aqueous cleavage of the Si-O bond of Si(CH3)3-OSiH3 (a cluster model of a low-k organosilicate) by HF with acetic acid, 3 further explicit waters, etchant at 1 mol/L, its parts already together, direct path with no adduct by r²SCAN-D4/SMD//B3LYP-D4 (remark: this method missed its lab check) → ΔG(separated reactants → reactant complex) at 25 °C 22.7 kJ/mol, transition-state free energy at 25 °C for silicon–fluorine bond formation, silicon–oxygen bond cleavage and 2 hydrogen transfers, referenced to infinitely separated reactants 92.0 kJ/mol, free energy of the product complex with respect to the isolated reactants at 25 °C 14.5 kJ/mol
O(2×2)/Ru(0001) surface with hcp-site O at 1/4 ML coverage, Si atom (bonded to N and 3 C) of intact adsorbed SiMe3(NMe2), coverage 0.99 per nm² by RPBE ΔSCF on r²SCAN+rVV10 geometries (remark: not checked against measurements; the hole is probably overscreened in this small cell) → core-level Si 2p3/2 binding-energy shift (relative to Si bonded to N and 3 C in gaseous SiMe3(NMe2), after adding the adsorbate-free surface's work function) -0.09 eV
an isolated pair of neutral Ne and Nb atoms, lowest electronic state found, relative to the separate atoms by scalar-relativistic PBE0 (remark: not checked against measurements) → interaction energy at a separation of 0.2 Å 7805.9 eV, interaction energy at a separation of 0.25 Å 4871.2 eV, interaction energy at a separation of 0.3 Å 3177.3 eV, interaction energy at a separation of 0.35 Å 2164.7 eV, interaction energy at a separation of 0.4 Å 1536.3 eV, interaction energy at a separation of 0.45 Å 1127.1 eV
beta-Ga2O3 (C2/m), Au on Ga's site, in its lowest form at each charge by HSE06 hybrid DFT (remark: not checked against measurements) → hydrostatic strain-induced shift in formation energy for charge state q = 0 at ΔV/V = -1.5% 146 meV, hydrostatic strain-induced shift in formation energy for charge state q = 0 at ΔV/V = +1.5% -142 meV, E<sub>form</sub>(ε<sub>biax</sub> = -2%) − E<sub>form</sub>(ε<sub>biax</sub> = 0), (001) plane, q = 0 284 meV, E<sub>form</sub>(ε<sub>biax</sub> = +2%) − E<sub>form</sub>(ε<sub>biax</sub> = 0), (001) plane, q = 0 -304 meV, strain-induced shift in formation energy for charge state q = 0, uniaxial stress along [100], ε = -1% -16 meV, strain-induced shift in formation energy for charge state q = 0, uniaxial stress along [100], ε = +1% 16 meV
the gas-phase reaction CoBr3 → CoBr2 + Br by PBE0-D3(BJ) → r(Co-Br), leaving ligand, reactant geometry 2.223 Å, cumulative Wiberg-Mayer bond order of the leaving ligand to the remaining fragment 0.83, relaxed stretching force constant of the bond being broken 213 N/m, total Bader charge of the departing ligand in the reactant complex -0.39 e, unrelaxed electronic dissociation energy 202 kJ/mol
a-Si<sub>3</sub>N<sub>4</sub> slab terminated by NH<sub>2</sub> (4.3 nm⁻²) and NH (4.3 nm⁻²), reaction N-H* + SiCl4 → N-SiCl3* + HCl, 1.16 nm² cell, gas at 10 Pa by transition-state theory on ωB97M-V//r²SCAN+rVV10 (remark: r2SCAN+rVV10 missed its lab check on sticking probabilities; includes a surface proton's move; its edge-sharing tetrahedra may be unusually reactive; one patch of a glass that a learned potential made; the slab has a lower form) → Arrhenius activation energy referenced to the adsorbed state at 250 °C 0.75 eV, decadic logarithm of the rate coefficient in s⁻¹ for reaction out of the adsorbed state at 250 °C 5.8
Al5W (P6322), Al on W's site paired with one W vacancy by DFT (PBEsol) (remark: the same calculation in r2SCAN missed its lab check on diffusion in compounds; its lowest form is Al vacancy plus 2 × Al on W's site) → effective energy of formation of the defect at 300 °C, stoichiometric crystal 3.28 eV
wurtzite ZnO, Li at an interstitial site (Li<sub>i</sub>), charge +1, no free-carrier scattering, averaged over directions by HSE06 (partly with r²SCAN force constants) + T-matrix and Boltzmann transport (remark: the same calculation in r2SCAN missed its lab check on dopants that give free carriers; the defect's scattering is probably a little low) → number density of defects degrading the 300 K lattice thermal conductivity by 10% 3.6e+19 cm^-3, number density of defects degrading the 300 K lattice thermal conductivity by 50% 5.5e+20 cm^-3
hydroxylated MgO(111), with 13.1 bridging OH per nm², band of the Mg-O stretch of OH bonded to three Mg (2 modes per cell) at the reacting site after the step O-H* + MoO2Cl2 → O-MoO2Cl* + HCl, 0.9 nm² cell by r²SCAN+rVV10 (remark: the product may have lower forms) → ⟨d⟩ of the stretching bonds 1.996 Å, Cartesian spring constant between the bonded atoms along the internuclear axis 5.2 eV/Å²
wurtzite GaN (P63mc), Zn on Ga's site, in its lowest form at each charge by r2SCAN meta-GGA (remark: not checked against measurements) → relaxation volume (charge state -1, electron reservoir at the VBM) 1.6 Å3, relaxation volume in charge state -1 with the Fermi level at the conduction band minimum -4.1 Å3, slope of defect formation energy vs. (001) biaxial tensile strain, charge state -1, Fermi level at VBM -1 meV/%, strain derivative of the defect formation energy under uniaxial tension along [100], charge state -1, Fermi level at the VBM 0 meV/%
a-InZnO (In:Zn = 1:3), In atom (bonded to 6 O; to 5 O without the defect; 2.72 Å from the defect) at interstitial H (charge +1; as a hydroxyl; nearest metals Zn at 2.1 Å, Zn at 2.4 Å, In at 2.6 Å, In at 2.7 Å and Zn at 2.7 Å) by HSE06 on r²SCAN geometries (remark: such values missed their lab check, which had only other elements; a learned potential made the glass; includes a lasting rearrangement of the glass; the sign means little, as η is near 1) → ¹¹⁵In quadrupole coupling C_Q (eQV_zz/h) -204 MHz
the gas-phase reaction Hf(CH3O)(MeCp)2(CH3) → Hf(cyclo[C(CH2)CHCHCHCH])(MeCp)(CH3) + CH3OH by ωB97M(2)//PBE0-D3(BJ) (remark: not checked against measurements) → enthalpy of reaction at 298 K 231.7 kJ/mol
CH<sub>3</sub>-terminated amorphous SiO<sub>2</sub> (4.1 Si-CH<sub>3</sub> nm⁻²), F atom (in F2N; bonded to N; one of 2 alike) of reacted NF3 (split into CH3F2N (with CH3 from the slab, with no bond to the surface) and F (on Si)), coverage 0.69 per nm² by PBEsol ΔSCF on r²SCAN+rVV10 geometries (remark: not checked against measurements; one small patch, and a learned potential made the glass; other products may be lower) → F 1s binding energy shift relative to F bonded to N in gas-phase NF<sub>3</sub> -2.30 eV
the reaction Al(EtCp)Cl2* → Al(EtCp)Cl* + Cl* on Al-terminated RuAl(100) by rev-vdW-DF2 (remark: this method missed its lab check; the saddle has no imaginary mode on a rigid slab; the top lies below the separated reactants or products) → activation energy from the adsorbed reactant 0.36 eV, transition-state energy referenced to the vapour-phase reactant -2.13 eV
interstitial O in amorphous Ga-Zn oxide (Ga:Zn = 5:1), at a site where it rests at charge 0 as a peroxide ion, with O bonded to Ga at 1.88 Å, Zn at 2.33 Å, and O bonded to Ga at 1.96 Å, Zn at 2.05 Å, Fermi level at the conduction band minimum, against ½O2 by HSE06 hybrid DFT (remark: a learned potential made the glass; not checked against measurements, and a related check on crystals missed; a single hole may be bound too weakly; one site in one model) → E<sub>f</sub> (q = -1) 0.60 eV
first TS in the aqueous-phase, H<sub>2</sub>SO<sub>4</sub>-promoted hydrolysis of the Si-N bond of silicon nitride modeled as the cluster SiF<sub>3</sub>-N(SiH<sub>3</sub>)<sub>2</sub>, 3 further explicit waters, etchant at 1 mol/L, its parts already together, associative path; at this point: Si-O forms and H transfer by B3LYP-D4/C-PCM → Si–N distance to the leaving group 1.688 Å, imag. freq. (abs. value) 96 1/cm, Si···O distance for the bond being formed 2.324 Å, angle θ between the incipient bond and the bond to the leaving group (LG) 84 °
pair of neutral Si and Pb atoms in vacuum, lowest electronic state found, positive if the Pb end is positive by scalar-relativistic r²SCAN → dipole moment with the atoms 1.2 Å apart 0.40 D, dipole moment with the atoms 1.3 Å apart 0.48 D, dipole moment with the atoms 1.4 Å apart 0.57 D, dipole moment with the atoms 1.5 Å apart 0.65 D, dipole moment with the atoms 1.6 Å apart 0.73 D, dipole moment with the atoms 1.8 Å apart 0.86 D
wurtzite GaN with Mg on 8.33% of the cation sites and Zr on 8.33% of the cation sites, (0001) film at +2% biaxial strain, one quasi-random Ga40Mg4Zr4N48 cell by r²SCAN+rVV10 (remark: not checked against measurements) → a lattice parameter 3.297 Å, lattice parameter c 5.123 Å
chlorine substituting for oxygen in amorphous InGaZnO<sub>4</sub> with a low density of 4.75 g/cm³, charge -1, as a chloride ion, with two electrons trapped near it, with Cl bonded to Zn at 2.43 Å, In at 2.64 Å, Zn at 2.70 Å by r2SCAN meta-GGA (remark: a learned potential made the glass; in a larger cell the conduction band may take its electrons) → highest harmonic frequency from a partial Hessian of the defect atoms only 233 1/cm, net charge on that Cl (Bader partitioning) -0.69 e
amorphous Al2O3 with 7.2 OH per nm², trimethylaluminium adsorbed on a full inhibitor layer of (dimethylamino)trimethylsilane (bound by SiMe3(NMe2) + H* → SiC3H9* + C2H7N; 2.7 per nm²), 1.11 nm² cell by transition-state theory on ωB97M-V//r²SCAN+rVV10 (remark: not checked against measurements; one patch of a glass that a learned potential made; the slab has a lower form; with estimated vibrations) → Arrhenius activation energy of molecular desorption at 250 °C 1.00 eV, log10 of the rate coefficient for molecular desorption in s⁻¹ at 150 °C 7.6, log10 of the rate coefficient for molecular desorption in s⁻¹ at 250 °C 9.9, log10 of the rate coefficient for molecular desorption in s⁻¹ at 350 °C 11.5
Si–Ge bond cleavage in Si(GeH<sub>3</sub>)(OH)<sub>2</sub>-GeH<sub>3</sub> (SiGe cluster model) by two HF molecules in aqueous solution, 3 further explicit waters, etchant at 1 mol/L, its parts already together, associative path by ωB97M-V/SMD//B3LYP-D4 (remark: this method missed its lab check; the change with temperature is unreliable; ωB97M-V's barriers for Ge and SiGe are far above those from measured etch rates) → Gibbs free energy barrier at 80 °C (largest rise from the reactants or any preceding minimum) 74.1 kJ/mol, base-10 logarithm of the per-bond Eyring rate in s⁻¹ at 80 °C and a pre-associated etchant concentration of 1 mol L⁻¹ 1.9
TiO<sub>2</sub>/HfO<sub>2</sub> superlattice (rutile phase, (100) stacking), 3 and 1 cation planes in turn, stress-free, space group P2, the ideal rutile cell's axes, single domain at 0 K and fixed strain by DFT-LDA (remark: the same calculation in r2SCAN+rVV10 missed its lab check; the cell is polar, so this may be a frozen ferroelectric's response; undoped rutile TiO2 comes out much too soft) → k value normal to the layers between fields of ±1 MV/cm 71.2, induced dipole moment per unit volume perpendicular to the layers at 1 MV/cm 6.21 μC/cm², capacitive energy density with an electric field of 1 MV/cm across the layers 3.10 J/cm³
CH<sub>3</sub>C adlayer on the Rh(111) surface, 1.01 nm² cell by RPBE//rev-vdW-DF2 → integral formation energy per adsorbate at 8.9 nm⁻², CH<sub>4</sub>(g)/H<sub>2</sub>(g) references 2.11 eV, integral formation energy per adsorbate at 9.9 nm⁻², CH<sub>4</sub>(g)/H<sub>2</sub>(g) references 2.35 eV
pair of neutral Co and Mo atoms in vacuum, lowest electronic state found, relative to the separate atoms by scalar-relativistic ωB97M-V (remark: not checked against measurements) → interaction energy at a separation of 2 Å 0.112 eV
diamond cubic Si (Fd-3m), Na on Si's site by r2SCAN meta-GGA (remark: the spin is unsure) → number of unpaired electrons in the 0 charge state 1, local magnetic moment on the Na atom in charge state 0, within its PAW sphere 0.00 μB
gas-phase reaction PdCp(allyl) + NH3 → PdCp(NH2) + propene by PBE0-D3(BJ) (remark: not checked against measurements; a ground state's spin is unsure) → enthalpy of reaction at 298 K 153.6 kJ/mol, reaction entropy ΔS<sub>r</sub> (298 K, 1 bar) 47 J/(mol K)
(Y, Ta) co-doped monoclinic Hf<sub>0.5</sub>Zr<sub>0.5</sub>O<sub>2</sub> (P21/c) with 6.25% Y and 6.25% Ta on the cation sites, clamped to the polar phase's (001) plane at +2% biaxial strain, in its own lowest orientation, one quasi-random Hf14Zr14Y2Ta2O64 cell by DFT-LDA (remark: not checked against measurements) → smallest of the three pseudocubic lattice parameters 5.098 Å, intermediate-length cell edge in the pseudocubic setting 5.107 Å, longest pseudocubic lattice parameter 5.306 Å
the gas-phase ligand exchange Mo(CH2CHCH2)Cp(CO)2 + Si2H6 → MoHCp(CO)2 + CH2CHCH2SiH2SiH3 by ωB97X-D3(BJ) → Mo–C bond distance (reacting bond, first reactant) 2.20 Å, Mo–C Mayer bond order in the first reactant (reacting bond) 1.98, atomic charge of Mo in the first reactant from Hirshfeld population analysis 0.38 e, reacting Si-H bond distance in reactant 2 1.49 Å, Mayer bond order of the reacting Si-H bond in the second reactant 0.95, Hirshfeld charge of the reacting Si atom in the second reactant 0.2 e
gaseous AsI⁻, anion of: arsenic monoiodide by ωB97M-V//ωB97X-D3(BJ) → 2S+1 (ground state) 2
gas-phase negative ion formation via e⁻ + SiF<sub>2</sub>BrI → SiF<sub>2</sub>Br⁻ + I by B2GP-PLYP-D3(BJ)//ωB97X-D3(BJ) (remark: not checked against measurements) → thermochemical onset at 0 K 0.53 eV
[In(C<sub>2</sub>H<sub>7</sub>NO)(H<sub>2</sub>O)<sub>4</sub>]³⁺ complex in water, octahedral, singlet, ligand bound by 1 alcohol OH and 1 amine N, protonated at coordinated alcohol O; ligand, in any protonation state: ethanolamine by B3LYP-D4/C-PCM with no outer waters → d(In–N_amine) 2.215 Å, bond length from In to the ligand's alcohol OH 2.248 Å, shortest In–O<sub>w</sub> bond distance 2.195 Å, longest In–OH2 bond length 2.222 Å
gas-phase dissociative ionization e⁻ + RuCpMe → RuCp⁺ + CH3 + 2 e⁻ by PBE0-D3(BJ)//ωB97X-D3(BJ) (remark: not checked against measurements) → thermochemical onset at 0 K 8.61 eV